the oxidative attack of Cl2 on the Ga–As bond of the Ga(OH)2(H2O)–AsH2 cluster model of GaAs in water (stepwise oxidation mechanism, 3 additional explicit waters, etchant concentration 1 mol/L) was studied in ωB97M-V/SMD//B3LYP-D4 (remark: this method missed its lab check; includes the metal's uptake of water; the metal may hold too few waters), where its electronic energy ΔE of the prereaction complex referenced to the free reactants equals -64.4 kJ mol⁻¹, its electronic energy of the intermediate relative to the separated reactants (with the bond whole and no new group other than water on the metal after the oxidant has split) equals -275.9 kJ/mol, its electronic energy of the second transition state relative to the separated reactants (Ga-Cl forms and Ga-As breaks) equals -269.0 kJ/mol and its electronic energy of the post-reaction complex with respect to the separated reactants equals -380.2 kJ mol⁻¹. Sc on Si's site next to Sc on Si's site in 4H-SiC (space group P63mc) (4H polytype, charge -1, spin 1/2, on the quasi-cubic site of Si and the quasi-cubic site of Si, about C1 symmetry, nucleus: Sc with 4 C at 2.09 to 2.13 Å, part of the defect, 2.12 Å from the atom with the most spin) was studied in hybrid DFT (HSE06) (remark: transition-metal guests' couplings missed their lab check), where its scandium-45 isotropic hyperfine constant equals 20.2 MHz and its (A_∥ − a_iso)/2 for the ⁴⁵Sc nucleus equals 14.5 MHz.